Task: estimate the DFT-LDA result for CuZnO2 in R3m.
Answer: density of states within about 0.2 eV of the Fermi level 0.646 states/eV per atom

Task: estimate the DFT (PBEsol) result for Co2TiAg in Pmm2 (using the Co2NiAg cell parameters).
Answer: magnetic moment 0.31 μB/atom